Relaxed structures from a DFT study of Si on P's site at the P core of the 90° Shockley partial in GaP (F-43m)

They can include metastable forms and reference structures, such as a clean host or a free molecule. Learned potentials proposed many of the starting structures, and made any amorphous part.

The defect in the dipole's cell (Ga288P287Si, charge +1), relaxed in r2SCAN:
576
Lattice="18.8726 -18.9398 0.0166 21.1277 18.9398 -0.0294 0 0 15.4207" pbc="T T T"
Ga 21.846 -15.369 0.011
P 15.074 -13.013 0.01
Ga 17.303 -12.221 0.011
P 10.558 -9.863 0.02
P 17.276 -9.855 0.008
Ga 19.505 -9.069 0.006
P 19.542 -6.705 0.005
P 26.163 -6.711 0
Ga 8.266 -5.892 0.015
Ga 15.098 -5.908 0.002
Ga 21.771 -5.914 0.002
Ga 28.382 -5.948 0.016
P 28.446 -3.584 0.007
P 34.835 -3.646 -0.008
P 8.179 -3.524 0.014
P 15.218 -3.544 0
P 21.89 -3.55 0
Ga 3.659 -2.761 0.01
Ga 17.491 -2.761 0.002
P 3.325 -0.401 0.049
P 17.816 -0.409 0.002
Ga 1.062 0.405 0.003
P 34.086 2.713 0.005
P 20.336 2.759 -0.006
P 13.799 2.892 -0.005
Ga 16.008 3.61 -0.004
Ga 22.584 3.56 -0.011
Ga 36.305 3.563 -0.011
P 16.071 5.95 0.005
P 22.685 5.921 -0.004
P 29.428 5.866 0.032
Ga 18.282 6.723 -0.003
Ga 24.929 6.698 -0.001
Ga 31.676 6.68 -0.003
P 11.671 9.056 -0.009
P 18.297 9.075 0.002
P 24.958 9.067 -0.003
Ga 13.882 9.815 0.03
Ga 20.508 9.867 -0.007
Ga 27.193 9.857 0.007
P 20.467 12.229 -0.011
P 27.166 12.231 -0.007
Ga 16.049 12.949 -0.005
Ga 22.681 13.017 -0.014
P 22.572 15.381 -0.024
Ga 18.125 16.148 -0.02
Ga 7.583 0.42 0.063
Ga 29.419 3.474 0.077
P 13.856 12.154 0.072
Ga 30.676 -2.883 0.205
Ga 13.406 0.595 0.201
P 31.295 -0.591 0.759
Ga 11.124 0.603 1.338
P 33.356 -0.6 1.659
P 11.762 -3.439 1.801
P 10.55 2.844 1.833
P 16.331 -16.17 1.935
Ga 18.543 -15.367 1.938
P 18.43 -13.01 1.935
P 25.042 -12.975 1.916
Ga 13.91 -12.258 1.938
Ga 20.644 -12.218 1.933
P 13.908 -9.869 1.934
P 20.614 -9.86 1.93
P 27.221 -9.853 1.917
Ga 16.152 -9.073 1.937
Ga 22.828 -9.064 1.93
Ga 29.442 -9.129 1.928
P 29.433 -6.799 1.933
P 16.193 -6.699 1.941
P 22.858 -6.708 1.928
P 9.448 -6.641 1.938
Ga 18.441 -5.917 1.935
Ga 25.077 -5.931 1.924
Ga 11.705 -5.833 1.879
P 18.565 -3.551 1.939
P 25.169 -3.572 1.918
P 4.825 -3.535 1.946
Ga 33.757 -2.924 1.937
Ga 20.816 -2.751 1.924
Ga 27.388 -2.818 1.928
Ga 14.107 -2.717 1.907
P 27.701 -0.459 1.855
P 21.128 -0.397 1.908
Ga 16.811 0.413 1.94
Ga 23.396 0.404 1.856
Ga 37.774 0.412 1.896
P 4.074 2.767 1.921
P 17.037 2.767 1.925
P 23.696 2.757 1.909
Ga 32.836 3.426 1.929
Ga 25.984 3.516 1.911
Ga 6.237 3.623 1.891
Ga 19.262 3.561 1.923
Ga 12.718 3.683 1.908
P 32.793 5.833 1.918
P 19.361 5.919 1.925
P 26.054 5.893 1.923
P 12.765 6.003 1.927
Ga 14.984 6.721 1.935
Ga 21.585 6.716 1.923
Ga 8.367 6.754 1.877
P 21.615 9.079 1.923
P 28.333 9.064 1.937
Ga 17.192 9.847 1.931
Ga 23.842 9.868 1.923
P 17.153 12.199 1.931
P 23.812 12.236 1.917
Ga 19.35 13.002 1.92
Ga 26.039 13.036 1.921
P 19.241 15.361 1.907
Ga 21.432 16.166 1.903
P 21.135 18.53 1.902
Ga 9.438 -9.041 1.951
Ga 31.631 -6.049 2.038
Ga 7.054 -2.705 1.977
P 14.589 -0.388 1.978
Ga 4.437 0.416 1.973
Ga 28.31 6.67 1.962
P 14.989 9.059 1.952
P 6.733 -0.343 2.094
P 30.488 2.652 2.059
P 31.589 -3.713 2.166
Ga 29.863 0.355 2.367
P 11.318 -0.362 3.567
Ga 26.603 0.378 3.739
Ga 34.311 0.383 3.716
Ga 26.118 -9.103 3.848
P 12.812 -6.639 3.837
P 28.329 -3.765 3.848
P 21.891 -3.555 3.85
Ga 24.121 -2.766 3.843
Ga 10.733 -2.669 3.778
P 24.386 -0.408 3.817
P 36.615 -0.414 3.762
Ga 1.082 0.409 3.845
P 34.055 2.734 3.836
P 13.747 2.778 3.82
P 20.343 2.761 3.848
P 7.289 2.889 3.837
Ga 22.593 3.558 3.839
Ga 36.3 3.55 3.824
Ga 9.48 3.681 3.781
P 22.694 5.924 3.846
P 9.468 6.009 3.799
Ga 24.938 6.709 3.847
P 24.976 9.086 3.847
P 20.461 12.216 3.847
P 27.217 12.286 3.844
Ga 22.673 13.007 3.843
P 22.558 15.369 3.833
Ga 18.128 16.169 3.827
P 19.653 -16.173 3.865
Ga 21.851 -15.367 3.865
P 15.069 -13.025 3.861
P 21.746 -13.015 3.861
Ga 17.301 -12.229 3.86
Ga 23.946 -12.219 3.856
P 10.558 -9.872 3.872
P 17.278 -9.864 3.86
P 23.91 -9.871 3.856
Ga 19.507 -9.075 3.858
Ga 12.791 -9.036 3.855
P 26.118 -6.767 3.854
P 19.547 -6.712 3.857
Ga 28.34 -6.083 3.861
Ga 15.078 -5.883 3.865
Ga 21.774 -5.916 3.854
Ga 8.334 -5.794 3.871
P 34.847 -3.623 3.88
P 15.171 -3.508 3.874
P 8.352 -3.374 3.872
Ga 3.638 -2.772 3.864
Ga 17.465 -2.746 3.862
P 3.319 -0.409 3.864
P 17.8 -0.394 3.9
Ga 13.533 0.413 3.9
Ga 20.067 0.407 3.856
P 27.074 2.711 3.868
Ga 15.961 3.557 3.85
P 16.049 5.911 3.86
P 29.425 5.855 3.914
Ga 18.264 6.699 3.853
Ga 31.677 6.667 3.853
Ga 11.675 6.759 3.851
P 11.667 9.087 3.856
P 18.289 9.055 3.855
Ga 13.889 9.811 3.885
Ga 20.5 9.855 3.851
Ga 27.215 9.895 3.855
P 13.871 12.144 3.925
Ga 16.053 12.962 3.866
Ga 29.405 3.461 3.979
Ga 30.447 -2.92 4.098
Ga 7.705 0.59 4.066
P 29.875 -0.613 4.643
Ga 9.981 0.601 5.202
P 27.799 -0.605 5.512
P 33.429 -0.465 5.688
Ga 37.733 0.402 5.702
P 10.525 2.842 5.69
Ga 12.729 3.601 5.747
Ga 8.372 6.749 5.743
P 21.129 18.539 5.733
P 16.306 -16.177 5.785
Ga 18.527 -15.377 5.789
P 18.42 -13.017 5.791
P 25.043 -12.975 5.794
Ga 13.945 -12.22 5.789
Ga 20.637 -12.227 5.79
P 20.606 -9.867 5.788
P 27.223 -9.853 5.777
P 13.925 -9.844 5.779
Ga 16.166 -9.063 5.785
Ga 22.82 -9.074 5.782
Ga 29.438 -9.109 5.803
Ga 9.438 -9.043 5.799
P 29.432 -6.777 5.81
P 16.204 -6.696 5.781
P 22.846 -6.72 5.784
P 9.448 -6.644 5.797
Ga 25.064 -5.958 5.783
Ga 18.45 -5.915 5.783
Ga 11.703 -5.834 5.782
P 4.807 -3.557 5.784
P 18.574 -3.553 5.779
P 25.133 -3.606 5.781
P 11.754 -3.435 5.782
Ga 27.347 -2.914 5.764
Ga 20.824 -2.754 5.778
Ga 33.732 -2.831 5.789
Ga 7.029 -2.724 5.783
Ga 14.077 -2.695 5.824
P 21.133 -0.4 5.779
Ga 4.317 0.42 5.807
Ga 16.688 0.411 5.828
Ga 23.374 0.415 5.761
P 4.071 2.776 5.778
P 17.023 2.759 5.781
P 23.678 2.766 5.775
Ga 25.95 3.544 5.773
Ga 32.921 3.535 5.802
Ga 6.245 3.624 5.789
Ga 19.256 3.552 5.775
P 12.754 5.946 5.765
P 19.358 5.913 5.779
P 26.044 5.913 5.781
P 32.842 5.905 5.779
Ga 14.969 6.703 5.788
Ga 21.584 6.707 5.775
Ga 28.296 6.698 5.813
P 14.983 9.045 5.807
P 21.613 9.071 5.777
P 28.327 9.081 5.788
Ga 17.19 9.832 5.783
Ga 23.841 9.857 5.775
P 17.158 12.182 5.783
P 23.807 12.224 5.769
Ga 19.349 13.007 5.772
Ga 26.032 13.018 5.768
P 19.238 15.37 5.759
Ga 21.431 16.174 5.759
Ga 31.639 -6.037 5.865
P 31.603 -3.698 5.95
P 6.53 -0.393 5.856
P 14.384 -0.338 5.938
P 30.686 2.699 5.918
Ga 31.286 0.398 6.234
P 9.793 -0.384 7.42
Ga 10.41 -2.693 7.628
P 24.53 -0.406 7.626
Ga 26.848 0.378 7.594
Ga 34.531 0.368 7.578
Ga 9.49 3.647 7.633
P 19.646 -16.174 7.718
Ga 21.846 -15.369 7.721
P 15.072 -13.014 7.721
P 21.75 -13.011 7.717
Ga 17.302 -12.221 7.72
Ga 23.944 -12.184 7.711
P 10.558 -9.861 7.729
P 17.276 -9.855 7.718
P 23.923 -9.837 7.711
Ga 12.8 -9.057 7.711
Ga 19.506 -9.069 7.716
Ga 26.138 -9.063 7.705
P 12.839 -6.676 7.691
P 19.543 -6.705 7.715
P 26.16 -6.713 7.713
Ga 28.379 -5.955 7.733
Ga 8.266 -5.892 7.725
Ga 15.098 -5.908 7.712
Ga 21.773 -5.913 7.713
P 28.439 -3.593 7.729
P 34.834 -3.646 7.704
P 8.18 -3.524 7.724
P 15.218 -3.543 7.71
P 21.893 -3.549 7.709
Ga 3.66 -2.762 7.721
Ga 17.491 -2.761 7.712
Ga 24.128 -2.754 7.706
P 17.814 -0.409 7.711
P 36.745 -0.422 7.66
Ga 1.062 0.405 7.715
Ga 20.055 0.407 7.694
P 27.113 2.73 7.672
P 34.081 2.713 7.715
P 7.332 2.787 7.697
P 20.335 2.76 7.705
P 13.799 2.892 7.705
Ga 16.007 3.61 7.707
Ga 22.583 3.561 7.703
Ga 36.303 3.561 7.698
P 16.071 5.95 7.715
P 22.685 5.922 7.707
P 29.428 5.873 7.733
P 9.463 5.979 7.664
Ga 11.675 6.724 7.692
Ga 18.282 6.723 7.708
Ga 24.929 6.698 7.712
Ga 31.676 6.683 7.709
P 11.67 9.055 7.701
P 18.298 9.074 7.713
P 24.958 9.068 7.708
Ga 13.881 9.816 7.734
Ga 20.508 9.867 7.705
Ga 27.193 9.857 7.719
P 20.467 12.228 7.701
P 27.166 12.231 7.703
Ga 16.049 12.948 7.704
Ga 22.682 13.017 7.697
P 22.573 15.38 7.688
Ga 18.123 16.149 7.69
P 3.325 -0.401 7.76
Ga 7.584 0.42 7.773
Ga 29.421 3.485 7.789
P 13.854 12.156 7.775
Ga 30.662 -2.884 7.942
Ga 13.407 0.596 7.912
P 31.247 -0.585 8.459
Ga 11.123 0.604 9.05
P 33.319 -0.603 9.352
P 11.763 -3.438 9.511
P 10.55 2.844 9.544
P 16.326 -16.17 9.644
Ga 18.539 -15.368 9.647
P 18.429 -13.011 9.645
P 25.041 -12.977 9.626
Ga 13.912 -12.253 9.649
Ga 20.643 -12.219 9.643
P 13.91 -9.866 9.644
P 20.612 -9.861 9.641
P 27.219 -9.856 9.628
Ga 16.154 -9.071 9.648
Ga 22.826 -9.065 9.641
Ga 29.44 -9.132 9.639
P 29.43 -6.805 9.647
P 22.857 -6.71 9.638
P 9.449 -6.64 9.648
Ga 18.442 -5.917 9.645
Ga 25.074 -5.932 9.639
Ga 11.706 -5.833 9.589
P 18.566 -3.551 9.648
P 25.17 -3.573 9.632
Ga 33.737 -2.926 9.643
Ga 20.817 -2.751 9.634
Ga 14.108 -2.717 9.617
P 27.722 -0.46 9.57
P 21.13 -0.397 9.612
Ga 23.4 0.404 9.563
Ga 37.76 0.411 9.603
P 4.073 2.767 9.632
P 17.037 2.767 9.636
P 23.7 2.757 9.619
Ga 32.825 3.437 9.638
Ga 25.991 3.513 9.631
Ga 6.237 3.622 9.601
Ga 19.262 3.561 9.634
Ga 12.718 3.683 9.618
P 32.797 5.843 9.627
P 19.361 5.919 9.636
P 26.057 5.891 9.633
P 12.764 6.003 9.638
Ga 14.984 6.723 9.644
Ga 21.585 6.715 9.635
Ga 8.366 6.752 9.587
P 21.615 9.079 9.634
P 28.334 9.062 9.646
Ga 17.19 9.849 9.642
Ga 23.842 9.868 9.634
P 17.15 12.201 9.642
P 23.812 12.236 9.628
Ga 19.347 13.003 9.63
Ga 26.04 13.035 9.632
P 19.237 15.363 9.617
Ga 21.429 16.167 9.613
P 21.126 18.53 9.61
Ga 9.439 -9.04 9.661
P 16.194 -6.697 9.651
Ga 31.629 -6.054 9.744
P 4.825 -3.536 9.657
Ga 27.389 -2.815 9.658
Ga 7.055 -2.705 9.687
P 14.589 -0.388 9.689
Ga 4.437 0.415 9.683
Ga 16.811 0.414 9.651
P 30.495 2.679 9.746
Ga 28.314 6.667 9.673
P 14.987 9.061 9.659
P 6.734 -0.344 9.804
P 31.582 -3.732 9.882
Ga 29.893 0.381 10.143
P 11.318 -0.362 11.279
Ga 34.288 0.382 11.434
P 12.812 -6.637 11.547
Ga 10.734 -2.669 11.489
P 24.378 -0.41 11.52
P 36.601 -0.413 11.468
Ga 26.601 0.363 11.458
P 34.046 2.737 11.544
P 13.747 2.779 11.531
P 7.289 2.889 11.547
Ga 36.292 3.548 11.534
Ga 22.596 3.555 11.55
Ga 9.48 3.68 11.492
P 9.468 6.009 11.51
P 22.556 15.37 11.543
Ga 18.12 16.171 11.535
P 19.65 -16.174 11.574
Ga 21.849 -15.369 11.574
P 15.068 -13.025 11.571
P 21.743 -13.017 11.571
Ga 17.299 -12.23 11.571
Ga 23.944 -12.223 11.566
P 10.559 -9.869 11.583
P 17.277 -9.864 11.57
P 23.905 -9.876 11.567
Ga 19.506 -9.076 11.569
Ga 26.112 -9.109 11.559
Ga 12.792 -9.034 11.565
P 26.111 -6.777 11.565
P 19.545 -6.713 11.567
Ga 28.329 -6.082 11.572
Ga 15.079 -5.881 11.575
Ga 21.771 -5.917 11.565
Ga 8.334 -5.795 11.582
P 28.338 -3.778 11.563
P 21.888 -3.557 11.56
P 34.838 -3.617 11.588
P 15.172 -3.507 11.584
P 8.352 -3.375 11.582
Ga 3.636 -2.772 11.574
Ga 24.117 -2.767 11.555
Ga 17.466 -2.746 11.572
P 3.316 -0.409 11.573
P 17.803 -0.394 11.609
Ga 1.077 0.407 11.551
Ga 13.533 0.414 11.612
Ga 20.072 0.406 11.565
P 27.086 2.702 11.577
P 20.345 2.761 11.558
Ga 15.96 3.559 11.561
P 16.048 5.913 11.57
P 22.697 5.922 11.556
P 29.428 5.854 11.625
Ga 18.264 6.7 11.563
Ga 24.941 6.707 11.558
Ga 31.678 6.671 11.565
Ga 11.674 6.759 11.562
P 11.666 9.086 11.567
P 18.287 9.056 11.565
P 24.977 9.084 11.557
Ga 13.889 9.81 11.595
Ga 20.498 9.856 11.562
Ga 27.217 9.891 11.566
P 13.869 12.14 11.634
P 20.459 12.217 11.557
P 27.218 12.284 11.555
Ga 16.046 12.968 11.575
Ga 22.672 13.008 11.553
Ga 29.425 3.456 11.693
Ga 30.451 -2.874 11.796
Ga 7.705 0.59 11.775
Si 29.888 -0.603 12.363
Ga 9.982 0.601 12.914
P 27.755 -0.601 13.251
P 33.443 -0.458 13.426
Ga 37.729 0.4 13.408
P 10.525 2.843 13.401
P 21.126 18.539 13.44
P 16.302 -16.178 13.494
Ga 18.524 -15.379 13.499
P 18.419 -13.019 13.501
P 25.042 -12.976 13.504
Ga 13.948 -12.213 13.5
Ga 20.635 -12.229 13.5
P 20.604 -9.87 13.499
P 27.222 -9.855 13.487
P 13.928 -9.839 13.49
Ga 16.168 -9.061 13.496
Ga 22.817 -9.077 13.493
Ga 29.437 -9.108 13.514
Ga 9.439 -9.043 13.51
P 29.433 -6.778 13.518
P 16.205 -6.694 13.491
P 22.841 -6.724 13.495
P 9.448 -6.644 13.508
Ga 25.058 -5.961 13.492
Ga 18.45 -5.915 13.493
Ga 11.703 -5.834 13.493
P 4.806 -3.558 13.493
P 18.573 -3.552 13.49
P 25.127 -3.615 13.491
P 11.755 -3.435 13.493
Ga 27.335 -2.901 13.461
Ga 20.823 -2.754 13.488
Ga 33.723 -2.824 13.502
Ga 7.028 -2.724 13.493
Ga 14.078 -2.694 13.534
P 21.134 -0.401 13.49
Ga 4.316 0.419 13.515
Ga 16.691 0.411 13.538
Ga 23.377 0.411 13.471
P 4.069 2.775 13.488
P 17.023 2.759 13.491
P 23.683 2.764 13.485
Ga 25.959 3.54 13.477
Ga 32.923 3.546 13.515
Ga 6.244 3.623 13.5
Ga 12.729 3.602 13.459
Ga 19.257 3.551 13.484
P 12.754 5.946 13.476
P 19.359 5.913 13.489
P 26.046 5.91 13.492
P 32.85 5.915 13.489
Ga 8.371 6.748 13.453
Ga 14.968 6.705 13.499
Ga 21.585 6.706 13.484
Ga 28.3 6.692 13.525
P 14.982 9.047 13.519
P 21.613 9.07 13.486
P 28.329 9.077 13.501
Ga 17.189 9.835 13.493
Ga 23.841 9.857 13.485
P 17.155 12.184 13.491
P 23.806 12.224 13.479
Ga 19.346 13.008 13.482
Ga 26.032 13.018 13.477
P 19.235 15.371 13.467
Ga 21.429 16.174 13.468
Ga 31.643 -6.041 13.579
P 31.605 -3.716 13.643
P 6.529 -0.393 13.565
P 14.386 -0.337 13.649
P 30.705 2.717 13.645
Ga 31.278 0.393 13.957
P 9.79 -0.385 15.13
Ga 10.41 -2.694 15.338
Ga 26.832 0.369 15.266
Ga 34.556 0.371 15.294
Ga 9.489 3.647 15.344
P 19.646 -16.174 15.427
P 21.751 -13.011 15.427
Ga 23.944 -12.184 15.421
P 23.924 -9.837 15.421
Ga 12.799 -9.058 15.421
Ga 26.139 -9.062 15.414
P 12.838 -6.676 15.402
Ga 24.124 -2.754 15.41
P 24.519 -0.406 15.35
P 36.764 -0.423 15.378
Ga 20.058 0.406 15.405
P 27.11 2.723 15.384
P 7.332 2.787 15.407
P 9.463 5.979 15.375
Ga 11.675 6.724 15.403
